Compound  Space group  Case  Functional  Remark  Result  experiment
tetragonal PtNi3Ge2Si2  No. 99  -3% biaxial strain in the (001) plane  SevenNet-l3i5 (machine-learned potential)  -  energy relative to the unstrained cell 11.98 meV/atom; mean in-plane stress, positive in tension -4.912 GPa  -
trigonal Re2SSeTe2  No. 156  -  r2SCAN+rVV10  -  density of states within about 0.2 eV of the Fermi level 0.832 states/eV per atom  -
Pt3NiSi4  Pm  -1% biaxial strain in the (010) plane  DFT-PBE  -  longest distance from Pt to its first shell of neighbours 2.917 Å; strain normal to the (010) plane 1.089 %  -
Ga3AlN4  Cmmm  on the lattice of Sc3AlN4  PET-MAD-S 1.6 (machine-learned potential)  without LO-TO splitting  highest zone-center phonon frequency 571 cm⁻¹  -
tetragonal RhCuAl4  No. 123  -  DFT-PBEsol  -  density of states within about 0.2 eV of the Fermi level 0.473 states/eV per atom  -
monoclinic ordered Sn0.25Ge0.75Te  No. 6  -2% biaxial strain in the (001) plane  rev-vdW-DF2  -  longest distance from Sn to its first shell of neighbours 3.217 Å; strain normal to the (001) plane 0.480 %  -
orthorhombic ZrTaSi2  No. 26  -  PET-OMat-S (machine-learned potential)  -  bulk modulus 167 GPa  -
HfGe2SiO8  P3  +1.2% biaxial strain in the (0001) plane  DFT-PBE  -  volume 20.3 Å³ per atom  -
SnSiTe2F2  Pmn21  -  rev-vdW-DF2  -  hole mass (harmonic mean over directions) 0.663 m_e  -
monoclinic Mn4FeVO8  No. 12  -  DFT-r2SCAN  -  net magnetic moment 0.30 μB per atom  -
tr6-CaGe2  -  -  DFT-PBE  -  lattice constant a 4.053 Å; lattice constant c 30.40 Å; density 4.269 g/cm³; mean distance to the nearest neighbour 2.729 Å; shortest distance from Ca to another atom 3.032 Å  a = 3.949, c = 30.72 Å (C12)
monoclinic ordered Si0.5Ge2.5N4  No. 6  -1.5% biaxial strain in the (001) plane  DFT-PBEsol  doubtful  hole mass (harmonic mean over directions) 3.439 m_e  -
GeSiO4  Cmmm  -  GW (G0W0 from LDA)  -  calculated smallest direct gap 5.479 eV  -
perovskite GdScO3  -  +2% biaxial strain in the (001) plane  rigid-ion Morse (force field)  -  energy relative to the unstrained cell 8.725 meV/atom; mean in-plane stress, positive in tension 5.319 GPa  -
TiSeTe  -  nanosheet, on the lattice of MoSeTe  DFT-PBE  -  density of states within about 0.2 eV of the Fermi level 0.770 states/eV per atom  -
ZrSi7C8  P3m1  -  PET-OMat-S (machine-learned potential)  -  formation energy -0.16 eV per atom  -
tetragonal Sr2ZrRuO6  No. 87  -  DFT-PBE  -  volume 13.3 Å³ per atom  -
cubic TaGe  No. 216  -  PBEsol+SOC  -  calculated band gap 0.00 eV  -
cubic ordered Cs0.75Rb0.25  No. 225  -  CHGNet 0.3.0 (machine-learned potential)  -  volume 106.0 Å³ per atom  -
TaNiSi2  P4/mmm  -  MACE-MPA-0 (machine-learned potential)  -  formation energy -0.29 eV per atom  -
TiPtS4  P2/m  -  DFT-r2SCAN  -  calculated smallest direct gap 0.539 eV  -
tetragonal In4SbAs2P  No. 111  -2% biaxial strain in the (110) plane  SevenNet-0 (machine-learned potential)  -  energy relative to the unstrained cell 4.640 meV/atom; mean in-plane stress, positive in tension -1.241 GPa  -
orthorhombic Pb2ZrTiO6  No. 25  +1% biaxial strain in the (001) plane  DFT-r2SCAN  doubtful  hole mass (harmonic mean over directions) 0.574 m_e  -
tetragonal Pb3SnRu2O9  No. 123  -  DFT-PBEsol  -  volume 12.6 Å³ per atom  -